compound  space group  theory  result
LaLiNiSn  F-43m, no. 216  r2SCAN with spin–orbit coupling  valence spin splitting 20 meV; conduction spin splitting 0.00 meV
zinc chromate  C2/m, no. 12  r2SCAN with spin–orbit coupling  valence spin splitting 0.00 meV; valence spin splitting coefficient α 0.00 eV Å; conduction spin splitting 0.00 meV; conduction spin splitting coefficient α 0.00 eV Å
Br₈CsPaTl₂  P2/m, no. 10  r2SCAN with spin–orbit coupling  valence spin splitting 0.00 meV; valence spin splitting coefficient α 0.00 eV Å; conduction spin splitting 0.00 meV; conduction spin splitting coefficient α 0.00 eV Å
GeK₂O₂  P-1, no. 2  r2SCAN with spin–orbit coupling  valence spin splitting 0.00 meV; valence spin splitting coefficient α 0.00 eV Å; conduction spin splitting 0.00 meV; conduction spin splitting coefficient α 0.00 eV Å
cesium zinc borate fluoride  R32, no. 155  r2SCAN with spin–orbit coupling  valence spin splitting 0.00 meV; conduction spin splitting 0.00 meV
yttrium hydride oxide  R-3m, no. 166  r2SCAN with spin–orbit coupling  valence spin splitting 0.00 meV; valence spin splitting coefficient α 0.00 eV Å; conduction spin splitting 0.00 meV; conduction spin splitting coefficient α 0.00 eV Å
Ba₃CaGe₂O₆  P-3m1, no. 164  r2SCAN with spin–orbit coupling  valence spin splitting 0.00 meV; valence spin splitting coefficient α 0.00 eV Å; conduction spin splitting 0.00 meV; conduction spin splitting coefficient α 0.00 eV Å
Ba₂CClIN₂  Cm, no. 8  r2SCAN with spin–orbit coupling  valence spin splitting 7 meV; valence spin splitting coefficient α 0.09 eV Å; conduction spin splitting 0.00 meV
Ag₂AsBS₄  Pmn2₁, no. 31  r2SCAN with spin–orbit coupling  valence spin splitting 6 meV; conduction spin splitting 5 meV
BaCaP₂Zn  Cmc2₁, no. 36  r2SCAN with spin–orbit coupling  valence spin splitting 0.00 meV; conduction spin splitting 6 meV
C₂₂H₁₂N₄  P-1, no. 2  r2SCAN with spin–orbit coupling  valence spin splitting 0.00 meV; valence spin splitting coefficient α 0.00 eV Å; conduction spin splitting 0.00 meV; conduction spin splitting coefficient α 0.00 eV Å
C₅H₁₂N₂O  C2/c, no. 15  r2SCAN with spin–orbit coupling  valence spin splitting 0.00 meV; valence spin splitting coefficient α 0.00 eV Å; conduction spin splitting 0.00 meV; conduction spin splitting coefficient α 0.00 eV Å
Ga2GeS4  Cccm  r2SCAN with spin–orbit coupling  valence spin splitting 0.00 meV; valence spin splitting coefficient α 0.00 eV Å; conduction spin splitting 0.00 meV; conduction spin splitting coefficient α 0.00 eV Å
Li4SnO4  Cmcm  r2SCAN with spin–orbit coupling  valence spin splitting 0.00 meV; valence spin splitting coefficient α 0.00 eV Å; conduction spin splitting 0.00 meV; conduction spin splitting coefficient α 0.00 eV Å
C₁₄H₁₂N₂O₃S  P-1, no. 2  r2SCAN with spin–orbit coupling  valence spin splitting 0.00 meV; valence spin splitting coefficient α 0.00 eV Å; conduction spin splitting 0.00 meV; conduction spin splitting coefficient α 0.00 eV Å
Cs2Al2O3F2  C2/m  r2SCAN with spin–orbit coupling  valence spin splitting 0.00 meV; valence spin splitting coefficient α 0.00 eV Å; conduction spin splitting 0.00 meV; conduction spin splitting coefficient α 0.00 eV Å
C10H10Cl2O3  P21  r2SCAN with spin–orbit coupling  valence spin splitting 0.00 meV; conduction spin splitting 0.00 meV
Br₆In₂Th  C2/c, no. 15  r2SCAN with spin–orbit coupling  valence spin splitting 0.00 meV; valence spin splitting coefficient α 0.00 eV Å; conduction spin splitting 0.00 meV; conduction spin splitting coefficient α 0.00 eV Å
dinitrogen tetroxide  P2₁/c, no. 14  r2SCAN with spin–orbit coupling  valence spin splitting 0.00 meV; valence spin splitting coefficient α 0.00 eV Å; conduction spin splitting 0.00 meV; conduction spin splitting coefficient α 0.00 eV Å
CdClO₄Re  C2/m, no. 12  r2SCAN with spin–orbit coupling  valence spin splitting 0.00 meV; valence spin splitting coefficient α 0.00 eV Å; conduction spin splitting 0.00 meV; conduction spin splitting coefficient α 0.00 eV Å
C₂₄H₂₀N₂O₁₀Pb₂  P-1, no. 2  r2SCAN with spin–orbit coupling  valence spin splitting 0.00 meV; valence spin splitting coefficient α 0.00 eV Å; conduction spin splitting 0.00 meV; conduction spin splitting coefficient α 0.00 eV Å
Cs3Ca2At2Br5  I4/mmm  r2SCAN with spin–orbit coupling  valence spin splitting 0.00 meV; valence spin splitting coefficient α 0.00 eV Å; conduction spin splitting 0.00 meV; conduction spin splitting coefficient α 0.00 eV Å
C4H8N4O2  P-1  r2SCAN with spin–orbit coupling  valence spin splitting 0.00 meV; valence spin splitting coefficient α 0.00 eV Å; conduction spin splitting 0.00 meV; conduction spin splitting coefficient α 0.00 eV Å
F₆Fr₂GaNa  R-3m, no. 166  r2SCAN with spin–orbit coupling  valence spin splitting 0.00 meV; valence spin splitting coefficient α 0.00 eV Å; conduction spin splitting 0.00 meV; conduction spin splitting coefficient α 0.00 eV Å
CsPb2BiBr8  P2/m  r2SCAN with spin–orbit coupling  valence spin splitting 0.00 meV; valence spin splitting coefficient α 0.00 eV Å; conduction spin splitting 0.00 meV; conduction spin splitting coefficient α 0.00 eV Å
C₁₃H₇ClF₃NO₂S  P-1, no. 2  r2SCAN with spin–orbit coupling  valence spin splitting 0.00 meV; valence spin splitting coefficient α 0.00 eV Å; conduction spin splitting 0.00 meV; conduction spin splitting coefficient α 0.00 eV Å
C10H12N2O6S2  P21/c  r2SCAN with spin–orbit coupling  valence spin splitting 0.00 meV; valence spin splitting coefficient α 0.00 eV Å; conduction spin splitting 0.00 meV; conduction spin splitting coefficient α 0.00 eV Å
BiK₃S₃  P2₁3, no. 198  r2SCAN with spin–orbit coupling  valence spin splitting 32 meV; conduction spin splitting 0.00 meV; conduction spin splitting coefficient α 0.08 eV Å
BiF₄Li  I4₁/a, no. 88  r2SCAN with spin–orbit coupling  valence spin splitting 0.00 meV; valence spin splitting coefficient α 0.00 eV Å; conduction spin splitting 0.00 meV; conduction spin splitting coefficient α 0.00 eV Å
Cl₆Hg₂Pb  P-1, no. 2  r2SCAN with spin–orbit coupling  valence spin splitting 0.00 meV; valence spin splitting coefficient α 0.00 eV Å; conduction spin splitting 0.00 meV; conduction spin splitting coefficient α 0.00 eV Å
Rb4Al2S5  Pna21  r2SCAN with spin–orbit coupling  valence spin splitting 0.00 meV; conduction spin splitting 0.00 meV
HgK₂SiTe₄  I-42m, no. 121  r2SCAN with spin–orbit coupling  valence spin splitting 0.00 meV; conduction spin splitting 0.00 meV; conduction spin splitting coefficient α 0.19 eV Å